DFT results

crystal  system  method  remark  initial-state In 3d binding-energy shift caused by the defect (one atom 2.3 Å from the defect's centre) [eV]  initial-state Ga 2p binding-energy shift caused by the defect (one atom 2.6 Å from the defect's centre) [eV]  initial-state In 3d binding-energy shift caused by the defect (one atom 3.1 Å from the defect's centre) [eV]  initial-state O 1s binding-energy shift caused by the defect (one atom 3.2 Å from the defect's centre) [eV]  initial-state Ga 2p binding-energy shift caused by the defect (one atom 3.2 Å from the defect's centre) [eV]  initial-state O 1s binding-energy shift caused by the defect (one atom 3.4 Å from the defect's centre) [eV]
Al2O3/In0.5Ga0.5As(001) with the substrate ending in a cation plane  As vacancy (charge +1; 1.9 Å into the In0.5Ga0.5As from the interface; nearest its centre are In at 2.3 Å, Ga at 2.6 Å and In at 3.1 Å) in a stack  PBEsol on HSE06 geometries  atoms' shifts narrowly missed their lab check; one small model of the interface; the alloy is an ordered stand-in  -0.08  -0.66  0.49  -0.06  0.46  -1.34